Computed values

Calculations on ZrNbZn6 (P4/mmm) with PET-OMat-S (machine-learned potential) yield a softest optical mode frequency at q = 0 (negative if unstable) of 94.93 1/cm.
Calculations on Al₄Ti₂Ta (I4/mmm) with PET-OMAD-S (machine-learned potential) yield a softest optical mode frequency at q = 0 (negative if unstable) of 103.1 1/cm.
With HSE06, we obtain for Au2TiAl (Fm-3m) a softest optical mode frequency at q = 0 (negative if unstable) of 81.22 1/cm.
Calculations on MoSnS₃Te (P3m1) with r2SCAN+rVV10 yield a softest optical mode frequency at q = 0 (negative if unstable) of -45.30 1/cm.
With MACE-MPA-0 (machine-learned potential), we obtain for Zr6PtZn (Pm-3) a softest optical mode frequency at q = 0 (negative if unstable) of 58.14 1/cm.
With PBEsol, we obtain for BiHgAgF₆ (P3) a softest optical mode frequency at q = 0 (negative if unstable) of 26.03 1/cm, a one-third of the trace of the high-frequency dielectric tensor of 4.078 and a long-wavelength index of refraction (isotropic average) of 2.019.
With optPBE-vdW, we obtain for In3AlP2Sb2 (Pmm2) a softest optical mode frequency at q = 0 (negative if unstable) of 29.01 1/cm.
With r2SCAN, we obtain for delafossite YCuO2 (R-3m) (-2% uniaxial strain along [11-20]) a softest optical mode frequency at q = 0 (negative if unstable) of 126.6 1/cm, a one-third of the trace of the high-frequency dielectric tensor of 4.651 and a long-wavelength index of refraction (isotropic average) of 2.157.
Calculations on Pt₂Ru (Immm) with PET-OMat-S (machine-learned potential) yield a softest optical mode frequency at q = 0 (negative if unstable) of 98.22 1/cm.
With PBEsol, we obtain for L21 SnPd₂Hf a softest optical mode frequency at q = 0 (negative if unstable) of 91.95 1/cm.
Calculations on Cu₄K₄SeS₃ (Imm2) (+1.2% biaxial strain in the (010) plane) with HSE06 yield a softest optical mode frequency at q = 0 (negative if unstable) of 57.22 1/cm.
Calculations on NbTlNa₂O₄ (I4̄2m) (-3% biaxial strain in the (001) plane) with r2SCAN yield a softest optical mode frequency at q = 0 (negative if unstable) of 42.16 1/cm, a one-third of the trace of the high-frequency dielectric tensor of 3.609, a long-wavelength index of refraction (isotropic average) of 1.900 and an optical birefringence (extraordinary minus ordinary) of -0.087.